Calculated properties

At the r2SCAN+U level, CaMn2GeN4 (P21/c) shows a cell volume per atom of 11.8 Å3/atom. At the DFT (r2SCAN) level, Sr2Y2Se5 (Pnnm) shows a magnetic moment per atom of 0.00 μB/atom. At the DFT (r2SCAN) level, C15FeNTi15 (R-3m) shows a calculated density of 5.03 g/cm³, a formation energy ΔEcp relative to the most competing phases of 61 meV/atom, an atomization energy per atom of 6.99 eV atom⁻¹ and a DOS at EF of 0.19 per eV per atom. According to r2SCAN+rVV10, the (001) surface of NaPSr (P4/nmm) has an ionization potential (IP) of 2.38 eV. At the r2SCAN+rVV10 level, the (001) surface of AuRe3Se4 (P-1) shows a surface energy per unit area of 0.48 J/m². According to r2SCAN+rVV10, AgSbTe3 (R3m) has a magnetic moment per atom of 0.00 μB/atom. At the r2SCAN+rVV10 level, Cr6S7Se2 (Pca21) shows a cell volume per atom of 17.2 Å3/atom. According to DFT (r2SCAN), Ga4N5Y (Cmc21) has a heat of formation of -0.82 eV atom⁻¹. At the r2SCAN+rVV10 level, CO5Te (C2/c) shows a cell volume per atom of 12.7 Å3/atom. According to the RPA on a reaction (on r2SCAN's orbitals), defect chalcopyrite mercury selenogallate (reaction: uptake_O2) has a RPA energy release (−ΔE) for the O2 uptake reaction of 4.60 eV per molecule. According to DFT (r2SCAN), GeMnNi6 (Fm-3m) has a calculated density of 8.95 g/cm³, a formation energy ΔEcp relative to the most competing phases of 27 meV/atom, an atomization energy per atom of 4.58 eV atom⁻¹ and a DOS at EF of 0.53 per eV per atom. According to r2SCAN+rVV10, P3Sc2Y2Zr (Ama2) has a cell volume per atom of 19.6 Å3/atom. According to DFT (r2SCAN), La2CuSiN4 (P1) has a cell volume per atom of 14.9 Å3/atom. At the r2SCAN+U level, NiGeO3 (Pna21) shows a calculated density of 5.72 g/cm³. At the DFT (r2SCAN) level, Ti2GaSi (P21/c) shows a calculated density of 5.22 g/cm³, a formation energy ΔEcp relative to the most competing phases of 12 meV/atom, an atomization energy per atom of 4.89 eV atom⁻¹ and a DOS at EF of 0.59 per eV per atom. At the DFT (r2SCAN) level, AlCaRh (Cmcm) shows a heat of formation of -0.73 eV atom⁻¹. According to r2SCAN+rVV10, AlGa2SbTe6 (P1) has a calculated density of 5.48 g/cm³, a formation energy ΔEcp relative to the most competing phases of 20 meV/atom and an atomization energy per atom of 3.10 eV atom⁻¹. At the DFT (r2SCAN) level, the (100) surface of magnesium metaborate (C2/c) shows an ionization potential (IP) of 7.30 eV. According to DFT (r2SCAN), LaNbSn2 (Pmmm) has a magnetic moment per atom of 0.00 μB/atom. At the DFT (r2SCAN) level, Gd4O5 (I4cm) shows a heat of formation of -3.42 eV atom⁻¹. At the DFT (r2SCAN) level, Co2In2Si3 (P-3m1) shows a cell volume per atom of 16.2 Å3/atom. According to r2SCAN+U, Mn3In3F11 (P1) (remark: the magnetic order is undecided) has a magnetic moment per atom of 0.29 μB/atom. At the spin-polarised G₀W₀@HSE06 (with r2SCAN+U's spin-orbit coupling added) level, Ge2MgO6V (R-3) (start: HSE06) shows a G0W0(HSE06) quasiparticle gap including SOC of 3.25 eV, a conduction band edge spin splitting (HSE06+G0W0 with SOC) of 0.00 eV and an energy of the lowest unoccupied d state above the CBM (G0W0 on HSE06, with SOC) of 1.90 eV. At the DFT (r2SCAN) level, the (041) surface of Nb2WCoB3 (Cmcm) shows a surface energy per unit area of 3.47 J/m². At the r2SCAN+U level, Cu2F7Na2 (Imma) shows a magnetic moment per atom of 0.00 μB/atom. At the DFT (r2SCAN) level, HfO5Sr3 (Pnma) shows a cell volume per atom of 15.9 Å3/atom. According to r2SCAN+rVV10, As3Mn3Mo (C2/m) has a largest atomic magnetic moment of 3.85 μB, a μ0M of 0.72 T, a Fermi-level spin polarization magnitude of 7 % and an energy advantage of parallel spin alignment over the best alternative arrangement of -30 meV per magnetic atom. According to r2SCAN+U, O5VZn3 (C2) has a heat of formation of -1.88 eV atom⁻¹. At the DFT-PBEsol level, the (201) surface of Cu5Ga3 (Pmm2) shows a surface energy per unit area of 1.13 J/m². At the r2SCAN+rVV10 level, BiNbSe4 (P21/c) shows a magnetic moment per atom of 0.00 μB/atom. At the DFT (r2SCAN) level, Ba3MoS6 (P1) shows a calculated band gap of 1.06 eV. At the r2SCAN+rVV10 level, Be4HgSe5 (P-4m2) shows a calculated density of 5.49 g/cm³, a formation energy ΔEcp relative to the most competing phases of 47 meV/atom, an atomization energy per atom of 3.74 eV atom⁻¹ and a DOS at EF of 0.01 per eV per atom.